Calculated properties

PBE gives BaCdPbO4 [I4mm] (remark: doubtful: the cell and its end members may not have kept one structure) an enthalpy of mixing ΔH_mix from the I4/mmm end members Ba2PbO4 and Cd2PbO4 of 31.32 meV per atom.